DFT results

Compound  Space group  System  Method  Remark  Surface energy [J/m^2]
AuSi  Cmcm  (0 1 1) facet  r²SCAN  -  0.9
Ga4GeBi2Te  I-42m  (102) surface  r²SCAN+rVV10  -  0.6
FeSi-type PtAl  -  (1 0 0) facet  r²SCAN  -  1.6
SrLa4Al4TiO15  Pmma  (001) surface  r²SCAN  may be polar  4.4
NbSbO5  C2/c  (1 1 0) facet  r²SCAN  -  0.9
lithium vanadium pyrophosphate (LiVP2O7)  P21  (1 0 0) facet  r²SCAN+rVV10  -  1.0
CaPtP  Pmc21  (1 2 0) facet  r²SCAN+rVV10  -  1.4
Zr6Ge2O  P4/mnc  (1 0 1) facet  r²SCAN  -  1.4
CaLaMgTaO6  Pc  (10-1) surface  r²SCAN  -  1.4
ZnInAsSe  R3m  (10-14) surface  r²SCAN+rVV10  -  0.8
Tb2TeS2  Immm  (0 1 1) facet  r²SCAN  -  0.4
Cr3Rh7  C2/m  (1 0 -1) facet  r²SCAN  -  2.6